Computed values

At the HSE06 level, Ga$_4$SbAs$_3$ [Cm] shows a mixing enthalpy with respect to P63mc GaAs and P63mc GaSb of 28.35 meV atom⁻¹.